First-principles data

rev-vdW-DF2//r²SCAN+rVV10 predicts that the reaction Zn* + 2 F* + CH3SH(g) → Zn vacancy + ZnF(SCH3)(g) + HF(g) at a top Zn atom (originally bonded to 4 F and 1 O) on fluorinated wurtzite ZnO (10-10) surface with an F coverage of 11.9 nm⁻² (in-plane supercell area: 1.34 nm2) (remark: r2SCAN+rVV10 missed its lab check on which materials etch; the surface is metastable, as it has a lower form) has an overall reaction energy, normalised to the number of atoms removed of 1.94 eV. rev-vdW-DF2//r²SCAN+rVV10 gives the etch reaction HfF4(s) + 2 HNMe2(g) → HfF2(NMe2)2(g) + 2 HF(g) of crystalline HfF4 (space group C2/c) (remark: only r2SCAN+rVV10 has a lab check's verdict) an overall reaction energy, normalised to the number of atoms removed of 4.14 eV. r²SCAN+rVV10 predicts that the etch reaction Cu(s) + HCl(g) + pyridine(g) → CuCl(py)(g) + 0.5 H2(g) (py = pyridine) of bulk Cu crystal (space group Fm-3m) has an overall reaction energy, normalised to the number of atoms removed of 0.18 eV. rev-vdW-DF2//r²SCAN+rVV10 predicts that the reaction Al* + 3 F* + C2H6(g) → Al vacancy + AlF2(C2H5)(g) + HF(g) at a top Al atom (originally bonded to 3 O and 3 F) on fluorinated α-Al2O3(0001) with 15.3 F/nm² (in-plane supercell area: 1.37 nm2) (remark: r2SCAN+rVV10 missed its lab check on which materials etch) has an overall reaction energy, normalised to the number of atoms removed of 5.76 eV. rev-vdW-DF2//r²SCAN+rVV10 predicts that the reaction Sc* + 3 F* + 3 HCl(g) → Sc vacancy + ScCl3(g) + 3 HF(g) at a top Sc atom (originally bonded to 5 F) on ScF3(100), fivefold site (in-plane supercell area: 1.62 nm2) (remark: r2SCAN+rVV10 missed its lab check on which materials etch; the vacancy's form may be peculiar to r2SCAN+rVV10) has an overall reaction energy, normalised to the number of atoms removed of 5.57 eV. r²SCAN+rVV10 predicts that the reaction Co* + 2 CH3COOH(g) → Co(CH3COO)2(g) + H2(g) at the added Co atom (originally bonded to 3 Co) on (0001) surface of cobalt with one adatom (in-plane supercell area: 1.31 nm2) (remark: not checked against measurements; another spin state is close in energy) has an overall reaction energy, normalised to the number of atoms removed of 0.31 eV. RPBE//r²SCAN+rVV10 predicts that the reaction Al* + 3 F* + 2 Al(CH3)3(g) → Al vacancy + 3 AlF(CH3)2(g) at a top Al atom (originally bonded to 5 F) on 5-fold site of α-AlF3(01-12) (in-plane supercell area: 1.92 nm2) (remark: r2SCAN+rVV10 missed its lab check on which materials etch) has an overall reaction energy, normalised to the number of atoms removed of 2.66 eV. HSE06-D3(BJ)//r²SCAN+rVV10 gives the reaction Y* + 3 HCl(g) + CO(g) → Y vacancy holding 3 H + YCl3(CO)(g) at a top Y atom (originally bonded to 5 O) on clean Y2O3(111), bixbyite (D5_3) structure (in-plane supercell area: 1.94 nm2) (remark: not checked against measurements) an overall reaction energy, normalised to the number of atoms removed of -0.79 eV.